First-principles data

Within r2SCAN+rVV10//rev-vdW-DF2, BH adsorbed on the Ni(111) surface (remark: the same calculation in rev-vdW-DF2 missed its lab check) is found to have an E_f (vs. BH3(g), H2(g)) of -1.39 eV.